Simulation summary

Sc7MoB24O48 in P1 by DFT-r2SCAN → calculated electronic band gap 2.6 eV
C6H8N4 in Pna21 by DFT-HSE06 → calculated electronic band gap 2.2 eV
HgZnS2 in I-42d by DFT-r2SCAN → mass density 6.09 g/cm^3, decomposition energy ΔEd (compound minus competing phases) 22 meV per atom, E_coh per atom 2.55 eV atom⁻¹
YNi2Si2 in I4/mmm, (103) surface by DFT-r2SCAN (remark: on (103), next to Ni) → energy barrier for H2 dissociation from the molecularly adsorbed state (r²SCAN) 0.36 eV, ETS(H2 dissociation, r²SCAN) -0.01 eV
Tb3Ir3Ga8 in Immm by DFT-r2SCAN → formation energy -0.8 eV atom⁻¹
Al2 Ca1 S2 Se2 in Cccm by DFT-r2SCAN → average volume per atom 24 Å^3/atom
LaCuOS in P4/nmm by DFT-r2SCAN → magnetic moment 0.0 μB per atom
Li2 Ni15 Sr2 in R-3m, (11-23) facet by DFT-r2SCAN → surface formation energy 1.5 J/m^2